| formula | symmetry | theory | result |
|---|---|---|---|
| CsAgHfTeS2 | #11 | DFT (r2SCAN) | volume 28.2 Å³ per atom |
| La6Sc4Ga3Al2O21(BO3) | C2 | hybrid DFT (HSE06) | calculated band gap 4.79 eV |
| RbNa2LiSc4O8 (11-20) surface | #160 | HSE06, as a correction to r2SCAN | electron affinity by HSE06 0.04 eV; ionisation energy by HSE06 at the most stable face 4.25 eV |
| ZnRh4O8 (111) surface | #44 | DFT (r2SCAN) | surface energy 1.22 J/m² |